crystal & method & result \\
\hline
boron migrating across the O–Si(IV)–O unit around site 126 (162° and 131° Si–O–Si bridges) in SiO$_{2}$ glass with a single oxygen vacancy & r2SCAN (VASP, relaxed, force limit: 0.029, mesh: 1) & energy barrier for the hop 2.45 eV \\
Ru (11$\bar{2}$4) grain boundary with S at interstitial site 1 & r2SCAN & energy of segregation per defect -2.59 eV; E$_{GB}$ 0.65 J m⁻²; grain boundary excess volume 0.595 Å; specific grain boundary resistance 0.669 fΩ m² \\
Cu Σ3(111) grain boundary with C at interstitial site 1 (2-fold supercell) & r2SCAN (our DFT code, on a learned potential's structure, mesh ang: 28, transmission mesh ang: 130) & specific grain boundary resistance 0.611 fΩ m² \\
substitutional Al on Si site 2 (1 Ti and 4 Si neighbors) in layer 2 of the a-Ti$_{0.50}$Si$_{0.50}$/Si interface (sample 7) & r2SCAN & V$_{doped}$ − V$_{undoped}$ 1.99 Å3; residual energy (dopant removed) 0.014 eV; absolute value of the volume change that persists after the dopant is removed 2.2 Å3 \\
P for Si in the film (site 1, with 3 Ti and 2 Si as neighbours) at a contact of amorphous Ti0.50Si0.50 on Si, sample 7 & r2SCAN (VASP, relaxed) & impurity segregation energy from the bulk -0.99 eV; shift in the Schottky barrier for electrons -0.02 eV; V$_{doped}$ − V$_{undoped}$ 0.224 Å3 \\
oxygen on the Pt(111)-supported Ru monolayer following 3 L O$_{2}$ exposure at 400 K & kinetic Monte Carlo on the mean of r2SCAN and BEEF-vdW & surface coverage of O atoms 0.26 ML \\
Σ5(310) Mo GB with O_Mo at the compressed site & r2SCAN (our DFT code, on a learned potential's structure, mesh ang: 24) & energy of segregation per defect -2.33 eV \\
the insertion of SiHCl into H3Si-SnH3 & ωB97M-V (PySCF, def2-TZVPD) & insertion barrier height 5.57 kJ/mol \\
substitutional In on Si site 3 (1 Ti and 4 Si neighbors) in layer 2 of the a-Ti$_{0.62}$Si$_{0.38}$/Si interface (sample 2) & HSE06+SOC & impurity segregation energy from the bulk -1.01 eV; shift in the Schottky barrier for electrons 0.220 eV \\
interstitial B in the amorphous film of an a-Ti$_{0.50}$Si$_{0.50}$/Si contact (site 2, 1 Ti and 2 Si neighbors, sample 4) & r2SCAN (VASP, relaxed) & impurity segregation energy from the bulk -0.77 eV; shift in the Schottky barrier for electrons 0.230 eV; V$_{doped}$ − V$_{undoped}$ 15.2 Å3 \\
oxygen adlayer on a Re(0001) slab at -1% strain with the second metal layer replaced by Ru & the mean of r2SCAN and BEEF-vdW & ΔE$_{ads}$(O, θ = 1/4 ML) -3.49 eV; frequency of the oxygen vibration normal to the surface at 1/4 ML coverage 537 cm^-1; surface–subsurface layer swap energy with adsorbed O 0.12 eV/atom \\
HF$_{2}$Si–OSiH$_{3}$ species & CCSD(T) at the basis limit & reaction energy with a CF radical -1.713 eV \\